Simulation summary

transition-state theory on optB88-vdW//r2SCAN+rVV10 gives the reaction [CH3O3S]* + HfCl4 → Cl* + [CH3O3S]HfCl3 at a full inhibitor layer of methanesulfonic acid (bound by MeSO3H + NH2* → CH3SO3* + NH3; 3.4 per nm²), less one molecule per cell, on non-crystalline Si$_3$N$_4$ with 4.3 surface NH$_2$ and 4.3 surface NH per square nanometer (1.16 nm² cell, gas at 10 Pa) (remark: not checked against measurements; its edge-sharing tetrahedra may be unusually reactive; one patch of a glass that a learned potential made; the slab has a lower form; with estimated vibrations) a log10(net TOF / s⁻¹) at 150 °C, without competing reactions of -12.2, a log10(net TOF / s⁻¹) at 250 °C, without competing reactions of -9.1 and a log10(net TOF / s⁻¹) at 350 °C, without competing reactions of -7.8.